According to r2SCAN meta-GGA, monoclinic NiAuSn2 (P21/m) has a formation energy per atom of -0.07 eV atom⁻¹. According to MACE-MPA-0 (machine-learned potential), cubic PtCuGaIn (F-43m) (remark: without LO-TO splitting) has an ω_max(Γ) of 151 cm⁻¹. According to r2SCAN meta-GGA, rhombohedral RaMoF6 (R-3m) (+1% biaxial strain in the (11-20) plane) has a maximum spin magnetic moment on a single atom of 1.706 μ_B and an average in-plane stress (tensile positive) of 0.740 GPa. According to r2SCAN meta-GGA, tetragonal RbKTiCl6 (I-4) (on the lattice of RbKZrCl6) (remark: doubtful) has a hole effective mass m_h* harmonically averaged over directions of 3.134 m0. At the r2SCAN+SOC level, Ti4SnSiC2 (P-6m2) shows a formation energy per atom of -0.86 eV atom⁻¹. According to DSH, hexagonal barium nickelate (P63mc) (+1.5% biaxial strain in the (0001) plane) has a calculated band gap of 4.05 eV. At the PET-OMat-S (machine-learned potential) level, monoclinic W4Te5S3 (Cm) (remark: doubtful: it includes the strain energy of another functional's geometry) shows a formation energy per atom of -0.33 eV atom⁻¹. At the HISS level, monoclinic Fe2Ir4Au3 (C2/m) shows a density of electronic states g(E) within roughly 0.2 eV on either side of the Fermi level of 0.366 states/eV per atom, a spin polarization near the Fermi level of -35.53 % and a maximum spin magnetic moment on a single atom of 3.568 μ_B. According to DFT (PBEsol), tetragonal CrRu2Ni9 (P4/mmm) has a magnetic moment of 0.18 μB per atom. According to MACE-MPA-0 (machine-learned potential), hexagonal Hf4GaGeC2 (P-6m2) has a G_H of 87.06 GPa, an isotropic Young's modulus in the Voigt–Reuss–Hill (VRH) scheme of 218.1 GPa, a C11 of 267.1 GPa, a C12 of 102.9 GPa, a C13 of 92.95 GPa and a C33 of 218.3 GPa. At the DFT (PBEsol) level, rhombohedral RbFeF6 (R-3m) (spins up-up-down) shows a magnetic moment of 0.12 μB per atom. According to r2SCAN+rVV10, ZrTe2 (R-3m) has a volume of 32.2 Å^3/atom.